DFT results

formula; space group; system; functional; remark; result; experiment
AlN2Y; C2/m, monoclinic; -; DFT (PBEsol); -; theoretical band gap 0.6 eV; -
Ga2PSb; P-4m2, tetragonal; +1.5% biaxial strain in the (001) plane; LAK; "doubtful: the result may have an error that comes from the set-up or the analysis; without LO-TO splitting"; top optical phonon 331 cm⁻¹; -
rock-salt niobium nitride; -; -; rSCAN; -; "density of states within about 0.2 eV of the Fermi level 0.459 states/eV per atom; mean Fermi velocity 8.829 10⁵ m/s"; -
NiAs-type titanium arsenide; -; -; MACE-MPA-0 (machine-learned potential); -; volume 18 Å³ per atom; -
InN4Sc2Y; I4/mmm, tetragonal; -; hybrid DFT (HSE06); -; theoretical band gap 1.6 eV; -
Ca2Cl2FeO2; I4/mmm, tetragonal; -; MACE-MPA-0 (machine-learned potential); -; "shear modulus (Hill average) 28.15 GPa; Young's modulus (Hill average) 75.35 GPa; elastic constant C11 128.8 GPa; elastic constant C12 83.39 GPa; elastic constant C13 47.29 GPa; elastic constant C33 102.4 GPa"; -
Y3Sc2Al3N8; Cm; -; DFT (r2SCAN); doubtful: it includes the strain energy of another functional's geometry; energy of formation -1.6 eV per atom; -
PtS3SeTa; -; atomically thin sheet, +1% biaxial strain in its plane; DFT (PBEsol); -; work function 5.0 eV; -
LiGaO2 (lithium gallate); P3m1, trigonal; -; DFT (PBE); -; "density 4.020 g/cm³; mean distance to the nearest neighbour 1.857 Å; lattice constant a 3.159 Å; lattice constant c 5.195 Å; mean distance from the Li site to its 4 nearest neighbours 1.962 Å"; LiGaO2 (orthorhombic, class 2mm, Pna21): density = 4.19 g/cm³
Fe4CoPt2Ni; Amm2; -; PET-OMat-S (machine-learned potential); -; volume 12 Å³ per atom; -
TiFe; Pm-3m; at 8 GPa; WC; doubtful; density of states within about 0.2 eV of the Fermi level 0.283 states/eV per atom; -
B2NP; R-3m, rhombohedral; -; PET-OMAD-S (machine-learned potential); without LO-TO splitting; top optical phonon 749 cm⁻¹; -
NbO6Sr2Ti; P4/mmm, tetragonal; -; DFT (r2SCAN); -; energy of formation -3.3 eV per atom; -
Ge3O8Si; P2/m, monoclinic; +1% biaxial strain in the (100) plane; DFT (r2SCAN); -; "hole mass (harmonic mean over directions) 1.322 m_e; energy relative to the unstrained cell 2.460 meV/atom; mean in-plane stress, positive in tension 4.765 GPa"; -
Hf4N5Zr; R-3m, rhombohedral; -; DFT (PBE); -; density of states within about 0.2 eV of the Fermi level 0.305 states/eV per atom; -
Hf4S7Se; Pm, monoclinic; -; PBE+D3(BJ); -; energy of formation -1.6 eV per atom; -
Ba2H3NO6; P-62m; on the lattice of Sr2H3NO6; GW (G0W0 from PBE); -; theoretical smallest direct gap 5.154 eV; -
ClGa2P; R3m, rhombohedral; -; rSCAN; doubtful: it includes the strain energy of another functional's geometry; energy of formation -0.4 eV per atom; -
1T'-TaTe2; C2/m; -1.5% uniaxial strain along [100]; DFT (LDA); -; density of states within about 0.2 eV of the Fermi level 0.364 states/eV per atom; -
Mg3GeZn2O6; P3m1; -; HSE03; -; theoretical band gap 1.4 eV; -
O8Ru2VW; Cmmm, orthorhombic; on the lattice of Hf2WVO8; DFT (PBEsol); doubtful; "density of states within about 0.4 eV of the Fermi level 0.649 states/eV per atom; spin polarisation near the Fermi level -41.89 %; largest spin moment on one atom 1.097 μB"; -
BaIr6NbSi4; P6/mmm, hexagonal; -; DFT (PBEsol); doubtful; density of states within about 0.4 eV of the Fermi level 0.610 states/eV per atom; -
HfO8Si2Sn; Imm2, orthorhombic; +0.8% biaxial strain in the (001) plane; HSE06@PBE; -; theoretical smallest direct gap 4.794 eV; -
SeTe3W2; P3m1, trigonal; -; hybrid DFT (HSE06); -; theoretical smallest direct gap 1.364 eV; -